Simulation summary

With r2SCAN meta-GGA, we obtain for Lu3GaC (Pm-3m) a magnetic moment of 0.0 Bohr magnetons per atom.
With DFT (PBE), we obtain for orthorhombic bismuth niobium bromide Bi2NbBr2 (Immm, orthorhombic) a magnetic moment of 0.0 Bohr magnetons per atom.